C₁₅H₂₄N₂O₄ [P1, #1] by r2SCAN with spin–orbit coupling -> spin-orbit-induced spin splitting in the valence band 0.00 meV, conduction-band spin splitting 0.00 meV
TlAgF₄ [Cmmm, #65] by r2SCAN with spin–orbit coupling -> spin-orbit-induced spin splitting in the valence band 0.00 meV, coefficient α of the SOC-induced valence-band spin splitting 0.00 eV Å, conduction-band spin splitting 0.00 meV, conduction-band spin-splitting coefficient α 0.00 eV Å
K₂LiOCl [P4/mmm, #123] by r2SCAN with spin–orbit coupling -> spin-orbit-induced spin splitting in the valence band 0.00 meV, coefficient α of the SOC-induced valence-band spin splitting 0.00 eV Å, conduction-band spin splitting 0.00 meV, conduction-band spin-splitting coefficient α 0.00 eV Å
Ag₉BS₆ [P1, #1] by r2SCAN with spin–orbit coupling -> spin-orbit-induced spin splitting in the valence band 35 meV, conduction-band spin splitting 0.00 meV, conduction-band spin-splitting coefficient α 0.06 eV Å
NaB₁₅ [I2₁2₁2₁, #24] by r2SCAN with spin–orbit coupling -> spin-orbit-induced spin splitting in the valence band 1 meV, conduction-band spin splitting 0.00 meV
KTlBeCl₄ [P2₁/m, #11] by r2SCAN with spin–orbit coupling -> spin-orbit-induced spin splitting in the valence band 0.00 meV, coefficient α of the SOC-induced valence-band spin splitting 0.00 eV Å, conduction-band spin splitting 0.00 meV, conduction-band spin-splitting coefficient α 0.00 eV Å
Pt₂TiS₆ [C2/m, #12] by r2SCAN with spin–orbit coupling -> spin-orbit-induced spin splitting in the valence band 0.00 meV, coefficient α of the SOC-induced valence-band spin splitting 0.00 eV Å, conduction-band spin splitting 0.00 meV, conduction-band spin-splitting coefficient α 0.00 eV Å
ordered Cs₀.₅K₀.₅BBr₄ [P-3, #147] by r2SCAN with spin–orbit coupling -> spin-orbit-induced spin splitting in the valence band 0.00 meV, coefficient α of the SOC-induced valence-band spin splitting 0.00 eV Å, conduction-band spin splitting 0.00 meV, conduction-band spin-splitting coefficient α 0.00 eV Å
RbCuF₄ [P2₁/c, #14] by r2SCAN with spin–orbit coupling -> spin-orbit-induced spin splitting in the valence band 0.00 meV, coefficient α of the SOC-induced valence-band spin splitting 0.00 eV Å, conduction-band spin splitting 0.00 meV, conduction-band spin-splitting coefficient α 0.00 eV Å
AlC₃NS₂Cl₅ [P-1, #2] by r2SCAN with spin–orbit coupling -> spin-orbit-induced spin splitting in the valence band 0.00 meV, coefficient α of the SOC-induced valence-band spin splitting 0.00 eV Å, conduction-band spin splitting 0.00 meV, conduction-band spin-splitting coefficient α 0.00 eV Å
K₂HfGe₂O₇ [C2/c, #15] by r2SCAN with spin–orbit coupling -> spin-orbit-induced spin splitting in the valence band 0.00 meV, coefficient α of the SOC-induced valence-band spin splitting 0.00 eV Å, conduction-band spin splitting 0.00 meV, conduction-band spin-splitting coefficient α 0.00 eV Å
C2H2K2N8O5 [Pnna] by r2SCAN with spin–orbit coupling -> spin-orbit-induced spin splitting in the valence band 0.00 meV, coefficient α of the SOC-induced valence-band spin splitting 0.00 eV Å, conduction-band spin splitting 0.00 meV, conduction-band spin-splitting coefficient α 0.00 eV Å